{"formula": "Si2N2O", "sg": "Cmc21", "case": "P on Si's site, net spin 1 μB at charge -2 and 0 μB at charge -3, in a metastable form at charge -2", "xc": "r2SCAN", "remark": "it has rearranged away from the named sites; one charge is never the lowest (negative U); such energies were too low in their lab check", "vertical photoionization energy (electron release from charge -3) [eV]": 1.78, "vertical emission energy if radiative (hole capture at charge -3) [eV]": 3.85}
{"formula": "monoclinic hafnium oxide", "sg": "P21/c, monoclinic", "case": "H_i–Ti_Hf center, μ_tot(q = 0) = 1 μB, μ_tot(q = -1) = 0 μB, q = 0 in a metastable atomic configuration", "xc": "HSE06", "remark": "one charge is never the lowest (negative U); a lower electronic state was found; such energies were too low in their lab check", "vertical photoionization energy (electron release from charge -1) [eV]": 4.59}
{"formula": "cubic Y2O3", "sg": "Ia-3", "case": "Sn on Y's site, on the Y site with 6 O neighbours at a mean 2.28 Å, net spin 1 μB at charge -2 and 0 μB at charge -3", "xc": "HISS", "remark": "one charge is never the lowest (negative U); such values missed their lab check", "vertical photoionization energy (electron release from charge -3) [eV]": 1.38}
{"formula": "gallium arsenide", "case": "V_As–Zn_Ga center, spin-polarized, total moment 1 μB at charge state -1 and 0 μB at charge state -2", "xc": "HSE06", "remark": "one charge is never the lowest (negative U); such energies were too low in their lab check", "vertical photoionization energy (electron release from charge -2) [eV]": 0.66, "vertical emission energy if radiative (hole capture at charge -2) [eV]": 0.69}
{"formula": "m-zirconia", "case": "Sc_Zr center, μ_tot(q = +1) = 2 μB, μ_tot(q = 0) = 1 μB, q = 0 in a metastable atomic configuration", "xc": "DD-r²SCAN", "remark": "the same atoms are lower as another defect; the host also self-traps holes; such values missed their lab check", "vertical photoionization energy (hole release from charge +1) [eV]": 2.11}
{"formula": "low quartz (silica)", "case": "H_i–Al_Si center, spin-polarized, total moment 1 μB at charge state -1 and 0 μB at charge state -2", "xc": "r2SCAN", "remark": "one charge is never the lowest (negative U); the pair isn't bound at some charges; such energies were too low in their lab check", "vertical photoionization energy (electron release from charge -2) [eV]": 3.97, "vertical emission energy if radiative (hole capture at charge -2) [eV]": 2.64}
{"formula": "rutile tin dioxide", "sg": "P42/mnm, tetragonal", "case": "V_O center, spin-polarized, total moment 1 μB at charge state +1 and 0 μB at charge state 0", "xc": "HISS", "remark": "such values missed their lab check", "vertical photoionization energy (electron release from charge 0) [eV]": 1.89, "vertical emission energy if radiative (hole capture at charge 0) [eV]": 2.16}
{"formula": "rutile titanium dioxide", "sg": "P42/mnm, tetragonal", "case": "H_i center, spin-polarized, total moment 0 μB at charge state +1 and 1 μB at charge state 0", "xc": "HISS", "remark": "depends on the cell's size; such values missed their lab check", "vertical photoionization energy (electron release from charge 0) [eV]": 1.93}
{"formula": "β-Si3N4", "sg": "P63/m", "case": "B on Si's site next to O on N's site, on the N site with 3 Si neighbours at a mean 1.73 Å, net spin 0 μB at charge 0 and 1 μB at charge -1", "xc": "DD-r²SCAN", "remark": "one charge is never the lowest (negative U); such values missed their lab check", "vertical photoionization energy (electron release from charge -1) [eV]": 2.43, "vertical emission energy if radiative (hole capture at charge -1) [eV]": 4.52}
{"formula": "silicon", "case": "Sn_Si–N_Si center, spin-polarized, total moment 1 μB at charge state 0 and 0 μB at charge state -1", "xc": "DD-r²SCAN", "remark": "such values missed their lab check", "vertical photoionization energy (electron release from charge -1) [eV]": 0.45, "vertical emission energy if radiative (hole capture at charge -1) [eV]": 0.70, "vertical photoionization energy (hole release from charge 0) [eV]": 1.11}
{"formula": "HfZrO4", "sg": "Pc", "case": "Y on Zr's site next to a vacancy of O, on the O site with 1 Hf + 2 Zr neighbours at a mean 2.11 Å, net spin 0 μB at charge -1 and 1 μB at charge -2, in a metastable form at charge -1", "xc": "HISS", "remark": "one charge is never the lowest (negative U); the pair isn't bound at some charges; such values missed their lab check", "vertical photoionization energy (electron release from charge -2) [eV]": 1.40}
{"formula": "β-gallium oxide", "sg": "C2/m, monoclinic", "case": "Ti_Ga center, Ga sublattice position coordinated by 6 O atoms, mean separation 2.00 Å, total spin magnetization 0 μB (charge state +1), 1 μB (charge state 0)", "xc": "HSE06", "remark": "such energies were too low in their lab check", "vertical photoionization energy (electron release from charge 0) [eV]": 1.76}
{"formula": "4H-silicon carbide", "case": "Ru_Si center, hexagonal Si site, spin moment 0 μB in charge state 0 and 1 μB in charge state -1", "xc": "r2SCAN", "remark": "such energies were too low in their lab check", "vertical photoionization energy (electron release from charge -1) [eV]": 0.52, "vertical emission energy if radiative (hole capture at charge -1) [eV]": 2.09, "vertical photoionization energy (hole release from charge 0) [eV]": 2.60}
{"formula": "diamond-cubic Ge", "sg": "Fd-3m", "case": "B on Ge's site next to N on Ge's site, net spin 2 μB at charge -2 and 1 μB at charge -3", "xc": "r2SCAN", "remark": "one charge is never the lowest (negative U); the spin is unsure; a lower electronic state was found; it has rearranged away from the named sites; the pair isn't bound at some charges; one charge would lose its carrier to a band; such energies were too low in their lab check", "vertical photoionization energy (electron release from charge -3) [eV]": 0.06, "vertical emission energy if radiative (hole capture at charge -3) [eV]": 0.38}
{"formula": "cubic indium oxide", "case": "V_In–Mo_In center, In sites with 6 O ligands, mean bond length 2.19 Å, and 6 O ligands, mean bond length 2.19 Å, net spin moment 0 μB when the charge is +2 and 1 μB when it is +1, metastable geometry at charge +1", "xc": "HSE06", "remark": "one charge is never the lowest (negative U); such energies were too low in their lab check", "vertical photoionization energy (electron release from charge +1) [eV]": 1.59}
{"formula": "α-quartz germanium dioxide", "sg": "P3121, trigonal", "case": "H_i center, spin-polarized, total moment 0 μB at charge state +1 and 1 μB at charge state 0", "xc": "HISS", "remark": "one charge is never the lowest (negative U); such values missed their lab check", "vertical photoionization energy (electron release from charge 0) [eV]": 3.53, "vertical emission energy if radiative (hole capture at charge 0) [eV]": 3.39}
{"formula": "hexagonal lanthanum oxide", "case": "Ti_La center, spin-polarized, total moment 0 μB at charge state -1 and 1 μB at charge state -2", "xc": "HSE06", "remark": "the spin is unsure; a lower electronic state was found; such energies were too low in their lab check", "vertical photoionization energy (electron release from charge -2) [eV]": 1.45}
{"formula": "zinc selenide", "case": "V_Se center, spin-polarized, total moment 0 μB at charge state +2 and 1 μB at charge state +1", "xc": "DD-r²SCAN", "remark": "one charge is never the lowest (negative U); such values missed their lab check", "vertical photoionization energy (electron release from charge +1) [eV]": 1.85, "vertical emission energy if radiative (hole capture at charge +1) [eV]": 0.96}
{"formula": "wurtzite GaN", "sg": "P63mc", "case": "P on N's site next to interstitial H, net spin 1 μB at charge 0 and 0 μB at charge -1, in a metastable form at charge -1", "xc": "HISS", "remark": "one charge is never the lowest (negative U); such values missed their lab check", "vertical photoionization energy (electron release from charge -1) [eV]": 2.47, "vertical emission energy if radiative (hole capture at charge -1) [eV]": 1.59}
{"formula": "monoclinic IGZO", "sg": "P2/m, monoclinic", "case": "F_i–Hf_In center, cations ordered, In site, first shell of 6 O with mean distance 2.19 Å, m_tot = 1 μB at q = +1 and 0 μB at q = 0, metastable (not lowest-energy) state at q = 0", "xc": "HSE06", "remark": "such energies were too low in their lab check", "vertical photoionization energy (hole release from charge +1) [eV]": 3.00}
{"formula": "antiferrodistortive strontium titanate", "case": "Os_Ti center, spin-polarized, total moment 1 μB at charge state -1 and 0 μB at charge state -2", "xc": "r2SCAN", "remark": "depends on the cell's size; may include a distortion of the host itself; such energies were too low in their lab check", "vertical photoionization energy (electron release from charge -2) [eV]": 0.60, "vertical emission energy if radiative (hole capture at charge -2) [eV]": 1.70}
{"formula": "zinc oxide", "case": "V_O–Cu_Zn center, spin-polarized, total moment 1 μB at charge state 0 and 0 μB at charge state -1", "xc": "HSE06", "remark": "one charge is never the lowest (negative U); such energies were too low in their lab check", "vertical photoionization energy (electron release from charge -1) [eV]": 1.63, "vertical emission energy if radiative (hole capture at charge -1) [eV]": 0.91}
{"formula": "sapphire (alumina)", "case": "In_Al center, spin-polarized, total moment 0 μB at charge state 0 and 1 μB at charge state -1", "xc": "HSE06", "remark": "one charge is never the lowest (negative U); such energies were too low in their lab check", "vertical photoionization energy (electron release from charge -1) [eV]": 2.27, "vertical emission energy if radiative (hole capture at charge -1) [eV]": 5.85}